rutile TiO2 (P42/mnm), Pt on Ti's site, charge +1, spin 1/2, about C1 symmetry, nucleus: Ti with 6 O at 1.82 to 2.12 Å, 2.12 Å from the atom with the most spin
functional: PBEsol on HSE06 geometries
remark: hardly checked against measurements for such a metal
A_iso(⁴⁷Ti): 1.26 MHz
⁴⁷Ti anisotropic hyperfine coupling b (A∥ = a + 2b): -0.09 MHz